{"formula": "Ge3Si3N8", "sg": "P-6", "case": "C substituting for N (next to 2 Ge and 1 Si), 1 in 16", "xc": "HSEsol", "theoretical widest gap near the Fermi level [eV]": 2.067, "theoretical gap between filled and empty levels [eV]": 1.933, "net spin moment of the cell [μB]": 1, "largest spin moment on one atom [μB]": 0.400}
{"formula": "zinc-blende SiC", "case": "P_{C}, substitution level 1/16", "xc": "DFT-HSE06", "theoretical widest gap near the Fermi level [eV]": 1.468, "theoretical gap between filled and empty levels [eV]": 0.000, "lab value": "undoped SiC (β (cubic, 3C), F-43m): band gap = 2.3 eV"}
{"formula": "lithium tantalum niobium oxide (Li2TaNbO6)", "sg": "R3", "case": "Li_{Nb}^{0}, supercell of 40 atoms", "xc": "DFT-PBE", "theoretical widest gap near the Fermi level [eV]": 2.690, "theoretical gap between filled and empty levels [eV]": 0.000}
{"formula": "ZrTi3O8", "sg": "C222", "case": "As substituting for O (site 2 of 3), 1 in 24", "xc": "DFT-PBE", "theoretical widest gap near the Fermi level [eV]": 0.628, "theoretical gap between filled and empty levels [eV]": 0.628}
{"formula": "niobium tungsten rhenium sulfide (NbWReS6)", "case": "two-dimensional crystal", "xc": "HSE06@PBE", "theoretical widest gap near the Fermi level [eV]": 1.841, "theoretical gap between filled and empty levels [eV]": 1.841}
{"formula": "indium gallium aluminum phosphide (In2Ga2Al3P7)", "sg": "I-4m2", "case": "In_{Ga}^{0}, supercell of 28 atoms", "xc": "HSE06@PBE", "theoretical widest gap near the Fermi level [eV]": 2.229, "theoretical gap between filled and empty levels [eV]": 2.229}
{"formula": "Ge3N4", "sg": "I-43d", "case": "O_{N}, substitution level 1/16", "xc": "PBE+D3(BJ)", "theoretical widest gap near the Fermi level [eV]": 0.970, "theoretical gap between filled and empty levels [eV]": 0.000}
{"formula": "ordered In0.5Ga1.5O3", "sg": "R3", "case": "Va_{O}^{0} (site 2 of 2), supercell of 40 atoms", "xc": "B3LYP", "theoretical widest gap near the Fermi level [eV]": 2.764, "theoretical gap between filled and empty levels [eV]": 2.764, "lab value": "In0.5Ga1.5O3 (alloy): band gap = 4.55 eV (PLD film)"}
{"formula": "tetragonal LaOF", "xc": "DFT-PBE", "theoretical widest gap near the Fermi level [eV]": 4.705, "theoretical gap between filled and empty levels [eV]": 4.705}
{"formula": "Sb2SSeI2", "sg": "Pmn21", "case": "Pb_{Sb} (5-fold site), substitution level 1/8", "xc": "PBE+D3", "theoretical widest gap near the Fermi level [eV]": 1.398, "theoretical gap between filled and empty levels [eV]": 0.000}
{"formula": "ZnCd5S2Se4", "sg": "P3m1", "case": "Se_{S}^{0} (site 2 of 2), supercell of 36 atoms", "xc": "PBE0@PBE", "theoretical widest gap near the Fermi level [eV]": 2.235}
{"formula": "potassium silver telluride (KAgTe)", "sg": "P4/nmm", "case": "Te_{Ag}^{0}, supercell of 24 atoms", "xc": "revPBE", "theoretical widest gap near the Fermi level [eV]": 0.675, "theoretical gap between filled and empty levels [eV]": 0.000}